Calculated properties

| formula | symmetry | system | theory | remark | substitutional energy [eV] |
|---|---|---|---|---|---|
| MgCd₅Te₆ | No. 115 | arsenic at the tellurium position (site 1 of 3), 1-in-12 replacement | PBEsol+D3(BJ) | doubtful: it includes the strain energy of another functional's geometry | 1.49 |
| bixbyite indium(III) oxide | - | gadolinium at the indium position (site 2 of 2), 1-in-16 replacement | r2SCAN | - | -4.26 |
| palmierite-type strontium orthovanadate | - | rhodium at the strontium position (10-fold site), 1-in-6 replacement | PBEsol | - | 9.18 |
| Pd₃In | No. 221 | iron at the indium position, 1-in-8 replacement | r2SCAN | - | 1.35 |
| Hf₃Ti₂Se₈Te₂ | - | sulfur at the selenium position (site 1 of 8) in a sheet, 1-in-16 replacement | HSE06 | doubtful: it includes the strain energy of another functional's geometry | -0.24 |
| SrIn₆Ga₂ | No. 123 | germanium at the gallium position, 1-in-8 replacement | r2SCAN | - | 0.14 |
| Zr5Ge4 | P63/mcm | Ti substituting for Zr (7-fold site), 1 in 20 | PBEsol | - | 0.56 |
| zinc-blende gallium nitride | - | manganese at the gallium position, 1-in-16 replacement | r2SCAN | - | 1.46 |
| Ti2InN | P63/mmc | Pd substituting for Ti, 1 in 16 | PBEsol | - | 2.33 |
| Zr₃CuAl₃Si₂ | No. 157 | zinc at the aluminum position, 1-in-9 replacement | HSE06 | - | 0.44 |
| Hf₆CN₅ | No. 148 | phosphorus at the nitrogen position (site 1 of 3), 1-in-20 replacement | r2SCAN+SOC | doubtful: it includes the strain energy of another functional's geometry | 3.25 |
| La₂W₂O₉ | No. 2 | cadmium at the lanthanum position (site 2 of 2), 1-in-4 replacement | TPSS | doubtful: it includes the strain energy of another functional's geometry | 8.93 |
| InAl₃P₄ | No. 115 | tin at the indium position, 1-in-4 replacement | MACE-MPA-0 (machine-learned potential) | - | 0.52 |
| InAl2N2As | Cm | P substituting for N (site 1 of 4), 1 in 12 | vdW-DF2 | doubtful: it includes the strain energy of another functional's geometry | 0.36 |
| Mg₃Nb₆O₁₁ | No. 164 | molybdenum at the niobium position, 1-in-12 replacement | r2SCAN | - | 1.48 |
| tetragonal copper cadmium germanium selenide | - | antimony at the selenium position, 1-in-16 replacement | HSE06 | doubtful: it includes the strain energy of another functional's geometry | 1.77 |
| barium disilicide | No. 12 | germanium at the silicon position (site 2 of 2), 1-in-16 replacement | optPBE-vdW | doubtful: it includes the strain energy of another functional's geometry | -0.19 |
| TiSe2O6 | R3 | V substituting for Ti, 1 in 4 | LDA | doubtful: it includes the strain energy of another functional's geometry | 2.67 |
| Ta₂W₂MoN₅ | No. 187 | zirconium at the tantalum position, 1-in-8 replacement | r2SCAN | doubtful: the cells may differ in a second way, such as a distortion that only some of them made, so their differences needn't come from the stated change | -1.25 |
| InGa6P7 | R3m | Al substituting for Ga (site 1 of 6), 1 in 18 | PBEsol | doubtful: it relaxed to a cell whose proportions differ from the given one's by over 8% | -0.35 |
| K2Ti2O5 | C2/m | P substituting for O (next to 1 Ti), 1 in 20 | r2SCAN | - | 5.80 |
| hexagonal Mn₃Ge | - | sodium at the manganese position, 1-in-18 replacement | MACE-MPA-0 (machine-learned potential) | - | 2.25 |
| Y₄Ge₂N | No. 139 | tin at the germanium position, 1-in-10 replacement | PBEsol | - | 0.08 |
| InGa2P3 | Pm | Te substituting for P (site 6 of 6), 1 in 12 | LDA | doubtful: it includes the strain energy of another functional's geometry | 1.16 |
| KBaTa₂O₆ | No. 139 | carbon at the oxygen position, 1-in-18 replacement | PBEsol | - | 6.51 |
| alpha-MoB2 | P6/mmm | Y substituting for Mo, 1 in 8 | PBEsol | - | -1.28 |
| SnSiTe₃ | No. 2 | antimony at the tin position, 1-in-6 replacement | r2SCAN+SOC | doubtful: it includes the strain energy of another functional's geometry | 0.58 |
| HgZnTe2 | P2 | Cd substituting for Zn (site 2 of 2), 1 in 6 | HSE06 | - | 0.07 |
| Cu3AsS4 | P-43m | Sc substituting for Cu, 1 in 12 | mBEEF | doubtful: the cell isn't fully relaxed | -2.94 |
| Zr₅Al₃N | No. 193 | germanium at the aluminum position, 1-in-12 replacement | PBEsol | - | -1.17 |
| 1T-platinum disulfide | - | rhenium at the platinum position, 1-in-9 replacement | r2SCAN+rVV10 | - | 0.94 |
| Ba₂CdSe₃ | No. 62 | indium at the cadmium position, 1-in-8 replacement | HSE06 | doubtful: it includes the strain energy of another functional's geometry | 1.17 |